Calculated properties

Calculations on BiFeCaSrO₆ (F4̄3m) (lattice parameters set to BaCaFeBiO₆ values) with vdW-DF-cx yield a highest spin magnetic moment among all atomic sites of 2.465 Bohr magnetons.

Calculations on MgGeO₂ (C2/m) (under 20 GPa) with DFT-LDA (remark: doubtful: the k-points may have missed a band edge, or a crossing of bands) yield an electron band mass of 0.53 m_0.

With SevenNet-0 (machine-learned potential), we obtain for CsSrBr3 (Pnma) (+1% biaxial strain in the (001) plane) a volume of 42.7 Å³/atom.

With r2SCAN meta-GGA, we obtain for rock-salt lithium hydride a theoretical band gap E_g of 3.66 eV.